Simulation summary

formula	space group	system	theory	remark	result
a free-standing (101) film of 3 cation layers cut from rutile (P42/mnm) GeO2	-	bare	r2SCAN+rVV10	the same calculation in HSE06 missed its lab check; it may have no barrier to the lower form; only metastable; the k-mesh can miss a band edge	ionisation energy (from the bulk band edge, mean of both faces) 7.54 eV
aqueous [VO2(C2O4)(H2O)]⁻	-	distorted trigonal bipyramidal, singlet, ligand bound by 2 carboxyl O; ligand, in any protonation state: oxalate	ωB97M-V/SMD//B3LYP-D4 with no outer waters	-	lowest Wiberg bond order from V to the ligand's carboxyl O 0.40; highest Wiberg bond order from V to the ligand's carboxyl O 0.47; lowest Wiberg bond order from V to oxo 1.83; highest Wiberg bond order from V to oxo 1.84; Wiberg bond order from V to water 0.30
methyl-terminated OSG (SiCOH) with Me/Si = 1.0 (Si22C22O33H66 cell)	-	reaction Si-O + NH3 → Si-NH2 + H-O of one molecule with one Si-O bond, 3-bond average, typical sites	PBE0-D3(BJ) on r2SCAN+rVV10 geometries	barely checked against measurements; the glass is a bond-switching model; probably about 0.2 eV too low, to judge by coupled cluster on molecules	transition-state energy (relative to the free gas and the empty glass) 1.58 eV; activation barrier (from the molecule's lowest state beside the bond) 1.67 eV
bare Co(0001) surface	-	reaction Mo(C6H6)2 → Mo(C6H6)* + C6H6*, at a gas pressure of 10 Pa, in a 0.84 nm² simulation cell	transition-state theory on rev-vdW-DF2//r2SCAN+rVV10	this method missed its lab check on sticking probabilities; a higher saddle may lie on the way; crowded by its periodic images; the adsorbed molecule has a nearly broken bond; the saddle covers only part of the step; with estimated vibrations	log10 of the rate constant of the reaction from the adsorbed state in s⁻¹ (250 °C) 2.4
O at an interstitial site in amorphous In-Ga-Zn oxide (In:Ga:Zn = 10:1:1 at. ratio)	-	peroxide configuration when the defect charge is 0, one O coordinated by Zn (2.10 Å) and In (2.28 Å), the other by three In (2.18, 2.19, 2.37 Å)	DD-PBE0	a learned potential made the glass; not checked against measurements, and a related check on crystals missed; one site in one model; includes a lasting rearrangement of the glass	transition level below conduction band (0/-2) 0.76 eV; transition level above valence band (0/-2) 2.04 eV
amorphous HfO2 with 6.7 OH per nm², then modified (OH replaced by Cl: 0.8 per nm²)	-	recoil ejection of Cl from the surface, topmost Cl, bonded to 1 surface Hf atom, initial velocity along the outward normal, 1.19 nm² supercell, T = 0 K	r2SCAN molecular dynamics	not checked against measurements; the fragment may still share charge with the slab where its flight was stopped; a learned potential made the glass; from the kinematics of one elastic head-on hit from behind, so not a sputtering threshold	minimum He ion energy to give the threshold recoil 17.2 eV; minimum Ne ion energy to give the threshold recoil 6.78 eV; minimum Ar ion energy to give the threshold recoil 6.29 eV; minimum Kr ion energy to give the threshold recoil 7.51 eV; minimum Xe ion energy to give the threshold recoil 9.37 eV; minimum electron energy to give the threshold recoil 92.9 keV
TiN	Fm-3m	B step (close-packed, with a triangular microfacet) on the N-ended (111) surface, unreconstructed, one layer high, from the vicinal (221) surface with terraces 8.6 Å wide, lowest-energy edge termination in PBEsol at midway chemical potentials, whose least coordinated atom is N with 3 neighbours, with 0.67 fewer N atoms per period than the crystal and its terraces would have	RPBE on rescaled PBEsol geometries	the same calculation in r2SCAN+rVV10 missed its lab check; the unreconstructed terrace may be unstable against steps	step formation energy per period (chemical potentials midway between the pure elements' limits) -475 meV; step formation energy per length (chemical potentials midway between the pure elements' limits) -157.0 meV/Å; step formation energy per period (Ti-rich, at pure Ti's chemical potential) -1498 meV; step formation energy per period (N-rich, at pure N's chemical potential) 548 meV
SiH2I2 adsorbed on Si-terminated hexagonal MoSi2(10-11)	-	-	rev-vdW-DF2	this method missed its lab check	adsorption energy (negative if bound) -0.64 eV; formation energy (against HI(g), SiH4(g) and H2(g)) -1.97 eV
Si (silicon)	-	interstitial boron, total magnetization (μB): 1 for q = 0, 0 for q = -1	r2SCAN + one-dimensional multiphonon theory with HSE06 coupling	one charge is never the lowest (negative U); such values missed their lab check badly, and real capture can be far faster	direct multiphonon capture cross-section at 300 K (electron capture at charge 0) 2e-14 cm²
β-Si3N4	P63/m	B on Si's site next to C on Si's site, charge 0, C1 symmetry, local vibrational mode: the 2nd highest of 5	r2SCAN meta-GGA	may lie within the host's longitudinal optical band	harmonic wavenumber 1145 cm-1; harmonic wavenumber (¹⁵N in place of ¹⁴N at an N 1.42 Å from the defect's C) 1140 cm-1
SiOCH model surface of methylated a-SiO2 (2.8 Si-CH3/nm², 1.4 OH/nm²)	-	reaction OH* + AcOH → OAc* + H2O (AcOH = acetic acid), at a gas pressure of 10 Pa, in a 1.45 nm² simulation cell	transition-state theory on ωB97M-V//r2SCAN+rVV10	not checked against measurements; a lower, reacted state exists; one patch of a glass that a learned potential made; the slab may have a lower form	Arrhenius activation energy of desorption of the gaseous product (250 °C) 0.26 eV; log10 of the rate constant of desorption of the gaseous product in s⁻¹ (250 °C) 12.6
the gas-phase reaction SbCl3(OMe2) → SbCl3 + Me2O	-	-	ωB97M-V//PBE0-D3(BJ)	not checked against measurements; a ligand is only loosely held	bond dissociation enthalpy at 298 K 37.0 kJ/mol; Gibbs energy of reaction at 298 K and 1 bar -4 kJ/mol; Gibbs energy of reaction at 500 K and 1 bar -35 kJ/mol; Gibbs energy of reaction at 700 K and 1 bar -65 kJ/mol
gas-phase dissociative electron attachment e⁻ + Zn(OiPr) → Zn + OiPr⁻	-	-	ωB97M-V//ωB97X-D3(BJ)	not checked against measurements	thermochemical threshold energy at 0 K -0.53 eV
H_O in a-InZnO (In:Zn = 1:2)	-	sample of 21 electron-trapping sites, Fermi energy at the conduction band edge	HISS	a learned potential made the glass; not checked against measurements	share of sites whose stable charge is +1 100 %
CH2N adsorbed on Mo/N-terminated β-Mo2N(001)	-	-	rev-vdW-DF2	this method missed its lab check	formation energy (against CH4(g), NH3(g) and H2(g)) 0.33 eV
amorphous phase of InGaZnO4 (270 K/ps quench)	-	O atom (bonded to 2 In and 1 Ga; 3.77 Å from the defect) at interstitial H (charge +1; as a hydroxyl; nearest metals Ga at 2.4 Å, In at 2.6 Å, In at 2.8 Å, Zn at 2.9 Å and Ga at 3.1 Å)	r2SCAN meta-GGA	such values missed their lab check; a learned potential made the glass	quadrupole coupling C_Q of ¹⁷O 4.40 MHz; field-gradient asymmetry η 0.44
H⁺ elimination from SbH2(NH2)⁺ in vacuum to yield SbH(NH2)	-	-	ωB97M-V//ωB97X-D3(BJ)	not checked against measurements	dissociation energy at 0 K 7.57 eV
hydroxylated wurtzite ZnO(0001) with 5.6 bridging OH/nm²	-	reaction O-H* + Sn(NMe2)4 → O-Sn(NMe2)3* + HNMe2 (first ligand exchange), surface cell area 1.08 nm²	r2SCAN+rVV10	the polar slab has an unscreened field	H-N distance at the transition state (a bond that the reaction forms) 1.34 Å; Sn-O distance at the transition state (a bond that the reaction forms) 2.08 Å; O-H distance at the transition state (a bond that the reaction breaks) 1.19 Å; Sn-N distance at the transition state (a bond that the reaction breaks) 2.27 Å; lower bound on the transition state's imaginary frequency 1024 cm-1
B–H bond scission in adsorbed BH to give adatoms on fluorine-precovered Rh(111) (13.9 F atoms/nm²)	-	1.01 nm² surface supercell	r2SCAN+rVV10//rev-vdW-DF2	the same calculation in rev-vdW-DF2 missed its lab check on clean surfaces' barriers; an adsorbed atom has sunk below the surface; only an estimate, as no saddle converged; the slab's lower magnetic state isn't used	reverse activation barrier from the separately adsorbed products 0.27 eV
reaction Ti(CH3CH(CH2)CH3)CpCl2* + H* → TiCpCl2* + CH3CH(CH3)CH3* on Al-terminated γ-TiAl(110)	-	-	harmonic transition-state theory on rev-vdW-DF2	this method missed its lab check on barriers; the barrier may be far too high, as the path may not begin at the reactant's lowest pose	log10 of the forward rate constant in s⁻¹ (200 °C, per site at unit coverages) -1.6; log10 of the forward rate constant in s⁻¹ (300 °C, per site at unit coverages) 1.1; log10 of the forward rate constant in s⁻¹ (400 °C, per site at unit coverages) 2.9; log10 of the backward rate constant in s⁻¹ (300 °C, per site at unit coverages) -7.0
cubic Ru (ruthenium)	Fm-3m, #225	substitutional Sc on the Ru site at the (111) intrinsic stacking fault, relative to the bulk site	RPBE on rescaled r2SCAN geometries (VASP)	not checked against measurements	site energy (1.1 Å from the fault's middle, in hexagonal stacking) 0.435 eV; site energy (3.2 Å from the fault's middle, in cubic stacking) 0.070 eV; site energy (5.4 Å from the fault's middle, in cubic stacking) -0.104 eV
reaction CuCl* + Zn* → ZnCl* + Cu* on Cu(111)	-	-	harmonic transition-state theory on RPBE//rev-vdW-DF2	the saddle is only one stage's, and another may be higher; DFT didn't follow the whole path	log10 of the backward rate constant in s⁻¹ (300 °C, per site at unit coverages) 8.7
Σ33 (225)[1-10] symmetric tilt grain boundary in CsCl-type NiAl	-	-	r2SCAN + Landauer transport	this method missed its lab check on pure metals' clean boundaries; a lower structure may exist; may depend on the cell's size	specific resistance 0.456 fΩ m²; mean electron reflection probability 32.0 %; Landauer conductance per area 0.7010 ×10¹⁵ S/m²
amorphous indium gallium zinc oxide with an atomic ratio of In:Ga:Zn = 2:1:1	-	O atom (bonded to 2 Ga and 1 Zn; 2.72 Å from the defect) at an O vacancy holding one H (charge +1; as H on metal; the missing O was bonded to 2 In and 2 Zn; nearest metals Zn at 1.8 Å, Zn at 2.0 Å, In at 2.3 Å, In at 2.6 Å and Ga at 3.4 Å)	HSE06 on r2SCAN geometries	such values missed their lab check; a learned potential made the glass	quadrupole coupling C_Q of ¹⁷O 4.45 MHz
the reaction ScBr* → Sc* + Br* on Al/Sc-terminated Al3Sc(111) precovered with 13.8 Al per nm²	-	1.16 nm² cell	RPBE//rev-vdW-DF2	-	activation barrier from the adsorbed reactant 1.53 eV; reverse activation barrier from the separately adsorbed products 0.06 eV; energy of the transition state less that on the clean surface, both relative to the gas 0.66 eV
tetragonal Ti2N (dititanium nitride)	P42/mnm, #136	substitutional gold on the titanium site	PBEsol on r2SCAN geometries	not checked against measurements	solution energy (against bulk Au and bulk Ti) 4.04 eV
alpha-alumina	R-3c, #167	substitutional iridium on the aluminum site, total magnetization (μB): 2 for q = +2, 1 for q = +1	r2SCAN meta-GGA	such values missed their lab check	relaxation energy (charge +2, from the geometry of charge +1) 0.86 eV; Huang Rhys factor (charge +2, from the geometry of charge +1) 10; effective phonon energy (charge +2, along the +2/+1 configuration coordinate) 68 meV; relaxation energy (charge +1, from the geometry of charge +2) 0.93 eV; Huang Rhys factor (charge +1, from the geometry of charge +2) 11; effective phonon energy (charge +1, along the +2/+1 configuration coordinate) 70 meV
gas-phase dissociation RuMe2⁻ → RuMe⁻ + CH3	-	-	ωB97M-V//ωB97X-D3(BJ)	not checked against measurements; a ground state's spin is unsure; spin-contaminated	dissociation energy at 0 K 2.65 eV
amorphous In-Ga-Zn oxide (In:Ga:Zn = 5:1:6)	-	In atom (bonded to 6 O; 2.64 Å from the defect) at interstitial H (charge +1; as a hydroxyl; nearest metals In at 2.6 Å, In at 2.6 Å, In at 2.7 Å, In at 2.8 Å and Zn at 3.5 Å)	LAK on r2SCAN geometries	such values missed their lab check, which had only other elements; a learned potential made the glass; includes a lasting rearrangement of the glass	quadrupole coupling C_Q of ¹¹⁵In -218 MHz
Ru(0001) (bare) versus SiOCH, represented by methylated amorphous SiO2 with 2.8 Si–CH3 and 1.4 OH per nm²	-	initial uptake of (2,4-dimethylpentadienyl)(ethylcyclopentadienyl)ruthenium after the inhibitor aniline (100 Pa; a layer with a one-molecule gap in each cell wherever it stays), under 10 Pa of precursor	transition-state theory on r2SCAN+rVV10 (no better than guessing on published processes)	this method missed its lab check on sticking probabilities; first steps on ideal surfaces, not a film's selectivity; one patch of a glass that a learned potential made; the slab may have a lower form; this approach missed its lab check on selectivity; uptake on Ru(0001) may be too high; uptake on SiOCH is rough	log10 of the uptake rate on Ru(0001) over that on SiOCH (250 °C) 11.0; log10 of the uptake rate on Ru(0001) over that on SiOCH (350 °C) 9.5
wurtzite GaN	P63mc	Al on Ga's site, neutral, averaged over directions	r2SCAN + T-matrix and Boltzmann transport	this method missed its lab check	threshold defect concentration (lowering the lattice thermal conductivity at 300 K by 10%) 1.9e+19 cm⁻³; threshold defect concentration (lowering the lattice thermal conductivity at 300 K by 50%) 4.5e+20 cm⁻³
one Na atom on a free-standing h-BN sheet, one layer thick, with a 21.8° grain boundary built from 5-7 dislocation cores with N-N bonds	-	activated state for permeation through the membrane	r2SCAN+rVV10	-	deformation energy of the sheet 5.97 eV